DFT (r2SCAN) run on Y3CuSiSe7 (P63) finished: maximum thickness-shear electromechanical coupling coefficient k² = 21.7 %, largest effective transverse piezoelectric coefficient of a clamped film = 1.49 C m⁻², highest figure of merit for piezoelectric energy harvesting = 11.5 GPa
r2SCAN and HSE06 run on BaCrSeO6 (C2, No. 5) finished: maximum thickness-shear electromechanical coupling coefficient k² = 8.8 %, largest effective transverse piezoelectric coefficient of a clamped film = 0.82 C m⁻², highest figure of merit for piezoelectric energy harvesting = 5.2 GPa